Calculated properties

CsPuBr5 (P-1) was studied in r2SCAN+rVV10 shifted to the HSE06 gap, where its refractive index n (λ → ∞) equals 1.97, its electronic dielectric constant equals 3.86, its index of refraction at 589 nm equals 2.19, its long-wavelength birefringence equals 0.126, its birefringence (λ = 589 nm) equals 0.212 and its photon energy at which the direct absorption coefficient reaches 1 μm⁻¹ equals 2.14 eV.

CsTlRe2O8 (P-3m1) was studied in r2SCAN+rVV10 shifted to the HSE06 gap, where its refractive index n (λ → ∞) equals 1.77, its electronic dielectric constant equals 3.13, its index of refraction at 589 nm equals 1.81, its long-wavelength birefringence equals 0.009, its birefringence (λ = 589 nm) equals 0.014 and its Abbe value equals 25.

Within r2SCAN+U shifted to the HSE06 gap, Ba3Cr7La7O30Ti3 (No. 1) is found to have a refractive index n (λ → ∞) of 2.23, an electronic dielectric constant of 4.98, an index of refraction at 589 nm of 2.30, a long-wavelength birefringence of 0.022, a birefringence (λ = 589 nm) of 0.025 and an Abbe value of 24.

Within r2SCAN shifted to the HSE06 gap, OPScSr (No. 26) is found to have a refractive index n (λ → ∞) of 2.36, an electronic dielectric constant of 5.55, an index of refraction at 589 nm of 2.62, a long-wavelength birefringence of 0.290, a birefringence (λ = 589 nm) of 0.436 and a photon energy at which the direct absorption coefficient reaches 1 μm⁻¹ of 2.47 eV.